DFT results

junction between InAlAs (In content 81.25%) and InGaAs (In content 87.5%) on a (001) InAs substrate | HSE06 + spin-orbit coupling | barrier height for electrons going from In0.8125Al0.1875As to In0.875Ga0.125As -0.244 eV | barrier height for holes going from In0.8125Al0.1875As to In0.875Ga0.125As -0.0886 eV | calculated band gap Eg of In0.8125Al0.1875As 0.589 eV | calculated band gap Eg of In0.875Ga0.125As 0.256 eV
junction between gallium antimonide and InAlAs (In content 93.75%) on a (110) InAs substrate | HSE06 + spin-orbit coupling | barrier height for electrons going from GaSb to In0.9375Al0.0625As -0.898 eV | barrier height for holes going from GaSb to In0.9375Al0.0625As 0.660 eV | calculated band gap Eg of GaSb 0.619 eV | calculated band gap Eg of In0.9375Al0.0625As 0.381 eV
junction between gallium arsenide and In0.25Al0.125Ga0.625As on a (001) In0.125Al0.875As substrate | HSE06 + spin-orbit coupling | barrier height for electrons going from GaAs to In0.25Al0.125Ga0.625As -0.0881 eV | barrier height for holes going from GaAs to In0.25Al0.125Ga0.625As 0.0589 eV | calculated band gap Eg of GaAs 1.14 eV | calculated band gap Eg of In0.25Al0.125Ga0.625As 1.11 eV
junction between ZnMgS (Zn content 18.75%) and germanium on a (110) Ge substrate | HSE06 + spin-orbit coupling (remark: this method failed a lab check: barrier for electrons) | barrier height for electrons going from Zn0.1875Mg0.8125S to Ge -0.414 eV
junction between indium arsenide and In0.75Al0.0625Ga0.1875As on a (001) InAs substrate | HSE06 + spin-orbit coupling | barrier height for electrons going from InAs to In0.75Al0.0625Ga0.1875As 0.0873 eV | barrier height for holes going from InAs to In0.75Al0.0625Ga0.1875As -0.0431 eV | calculated band gap Eg of InAs 0.300 eV | calculated band gap Eg of In0.75Al0.0625Ga0.1875As 0.344 eV
junction between germanium and SiGe (Ge content 46.875%) on a (110) Ge substrate | HSE06 + spin-orbit coupling | barrier height for electrons going from Ge to Si0.53125Ge0.46875 -0.157 eV | barrier height for holes going from Ge to Si0.53125Ge0.46875 0.330 eV | calculated band gap Eg of Ge 0.716 eV | calculated band gap Eg of Si0.53125Ge0.46875 0.889 eV
junction between aluminum antimonide and AlGaSb (Al content 43.75%) on a (001) Al0.1875Ga0.8125Sb substrate | HSE06 + spin-orbit coupling | barrier height for electrons going from AlSb to Al0.4375Ga0.5625Sb -0.0975 eV | barrier height for holes going from AlSb to Al0.4375Ga0.5625Sb -0.253 eV | calculated band gap Eg of AlSb 1.47 eV | calculated band gap Eg of Al0.4375Ga0.5625Sb 1.12 eV
In0.125Ga0.875As0.3125P0.6875/Al0.4375Ga0.5625As on AlAs0.9375P0.0625(001) | HSE06 + spin-orbit coupling | barrier height for electrons going from In0.125Ga0.875As0.3125P0.6875 to Al0.4375Ga0.5625As 0.120 eV | barrier height for holes going from In0.125Ga0.875As0.3125P0.6875 to Al0.4375Ga0.5625As 0.0315 eV | calculated band gap Eg of In0.125Ga0.875As0.3125P0.6875 1.76 eV | calculated band gap Eg of Al0.4375Ga0.5625As 1.91 eV